DFT results

crystal, symmetry, system, theory, result
Al₆Ni₄PtIr, P1, "Al-site Ge (Ge_Al) (site 4 of 6), 1 in 18", PBEsol, ΔE_sub 1.39 eV
A15 SnTa₃, -, "Sn-site Ru (Ru_Sn), 1 in 8", r2SCAN+D3(BJ)-ATM+SOC, mean density of states in a window of roughly ±0.4 eV centred on EF 0.878 states/eV per atom
Pb₂As₃O₆Br, P2₁/m, "Br-site Te (Te_Br), 1 in 4", HSE06, unit-cell parameter a 8.425 Å; unit-cell parameter b 5.392 Å; unit-cell parameter c 10.97 Å; average distance from the dopant site to its 21 nearest neighbors 3.853 Å; relative change in volume per atom 0.488 %
orthorhombic CuSrO₂, -, "O-site H (H_O) (3-fold site), 1 in 16", WC, mean density of states in a window of roughly ±0.4 eV centred on EF 0.189 states/eV per atom